First-principles data

freestanding (001)-oriented rutile TiO2 (P42/mnm) film 9 cation layers thick, uncovered surfaces
functional: one-shot HSE06 on r2SCAN+rVV10 orbitals and geometries
remark: not checked against measurements; these methods wrongly put other TiO2 phases below rutile
formation energy from the bulk rutile polymorph (P42/mnm): 435.4 meV per cation